Calculated properties

CaV₂O₆ (calcium metavanadate) (C2/m), -1% [001] uniaxial strain by GGA-PBEsol (remark: doubtful: two programs disagree under PBEsol) => volume 15.2 Å³/atom
Ni₃PdAg (C2/c) by PBEsol+DMFT => largest lasting moment of a d shell in the paramagnet 0.541 μB, largest instantaneous moment of a d shell 1.039 μB, mass enhancement of the quasiparticles 3.273
Sr₂ScO₄ (I4/mmm) by HSE06 => shear modulus (Hill average) 53.22 GPa, Young's modulus (Hill average) 137.4 GPa, elastic constant C11 199.8 GPa, elastic constant C12 55.36 GPa, elastic constant C13 61.46 GPa, elastic constant C33 231.8 GPa
HgZn5S3Se3 (P3m1) by HSE06 => calculated smallest direct gap 1.833 eV
Hg₂GeO₄ (Fddd) by GGA-PBEsol => lowest optical phonon at the zone centre (negative if imaginary) 46.71 cm⁻¹, mean lattice thermal conductivity at 300 K 2.272 W/(m K), mean lattice thermal conductivity at 300 K with a single isotope of each element 2.280 W/(m K)
In₂PdNi (P4/mmm), shear strain of +2.25% between the [001] and [100] directions by LDA => density of states within about 0.2 eV of the Fermi level 0.387 states/eV per atom, mean Fermi velocity 8.064 10⁵ m/s, energy relative to the unstrained cell 1.689 meV/atom, shear stress 1.544 GPa
CaIn₄Bi₂ (C2/m) by PET-OMAD-S (machine-learned potential) (remark: without LO-TO splitting) => highest zone-center phonon frequency 152 cm-1
Cs2HfCl4Br2 (C2/m) by GGA-PBEsol => formation energy -1.99 eV/atom
Th4N4Cl3F (Cm) by r²SCAN => formation energy -2.56 eV/atom
LaAgSeTe (R3̄m) by r2SCAN+SOC => volume 29.8 Å³/atom
ScSbGa2O6 (Pcc2) by HSE06 => highest zone-centre vibration of the computed cell 746.2 cm⁻¹
ScRhAu₂ (P4/mmm), +1.5% [110] uniaxial strain by MS2 => volume 16.3 Å³/atom
ScZr₃N (Pm3̄m) by r2SCAN+rVV10 => density of states within about 0.2 eV of the Fermi level 0.887 states/eV per atom
SrV2PdO8 (P-3) by LDA+U => static dielectric constant 19.1
Mg₆S₅Te (Cm) by r²SCAN => static dielectric constant 6.6
NaYAs₂O₇ (C2), -1% [100] uniaxial strain by r2SCAN+D3(BJ)-ATM => mean electronic relative permittivity 2.901, long-wavelength refractive index (mean over directions) 1.703